First-principles data

## InAl2P2As (I-4m2), -3.6% uniaxial strain along [110]
MVS results
calculated E_g (direct): 2.374 eV

## PSeCl (R3m)
MGGAC results
hole effective mass m_h* harmonically averaged over directions: 0.960 m0

## ordered GaP0.2As0.6Sb0.2 (R3m)
r2SCAN+SOC results
formation energy per atom: -0.39 eV per atom

## Ta2WMoSe8 (P3m1)
DFT (LDA) results
remark: doubtful: it includes the strain energy of another functional's geometry
formation energy per atom: -0.72 eV per atom

## AgTeO3 (P2_1/m)
DFT-r2SCAN results
unit-cell parameter a: 5.484 angstrom
length of lattice vector b: 7.414 angstrom
unit cell dimension c: 6.939 angstrom
density: 6.808 g cm⁻³
average nearest-neighbour interatomic distance: 1.984 angstrom
angle β between the conventional lattice vectors a and c: 101.4 deg

## Sr2MgP2 (Cmc21)
DFT-r2SCAN results
average high-frequency dielectric constant: 6.854
n_avg (long-wavelength limit, mean over directions): 2.618

## ordered Hg0.75Zn0.25S0.25Te0.75 (R3m)
WC results
remark: doubtful: the gap is so narrow that the bands may be crossed or inverted
calculated VBM–CBM gap: 0.05 eV

## La2Ga2O2Se3S (Pmc2_1)
DFT-PBEsol results
remark: doubtful
hole effective mass m_h* harmonically averaged over directions: 0.468 m0

## W-Cu-Ga compound W2CuGa (Pmmm)
MS2 results
DOS near E_F (about ±0.2 eV): 0.510 states/eV per atom

## Sb2Ga2AlN5 (R3m)
r2SCAN+rVV10 results
calculated VBM–CBM gap: 0.00 eV

## TiNbRu4Rh2Al4 (C2/m)
DFT-HSE06 results
B_0: 235 GPa

## arsenopyrite-type FeAsTe, -2% uniaxial strain along [010]
N12 results
lowest ω_opt(Γ) (< 0 if imaginary): 100.8 1/cm

## KBa2TlI6 (potassium barium thallium iodide) (R3)
r2SCAN+D4 results
m_e*: 1.26 m0

## HfZrMo4 (F-43m)
DFT-HSE06 results
DOS near E_F (about ±0.2 eV): 0.390 states/eV per atom

## vanadium(II) oxide (P4/nmm), +0.75% shear strain between [100] and [001]
MACE-MPA-0 (machine-learned potential) results
remark: doubtful: it relaxed to a cell whose proportions differ from the given one's by over 8%
lowest ω_opt(Γ) (< 0 if imaginary): 77.74 1/cm

## Cs2MoF5 (cesium molybdenum fluoride) (P4/mmm), +0.75% biaxial strain in the (001) plane
HLE17 results
remark: not the ground state
net spin moment: 0.38 μB/atom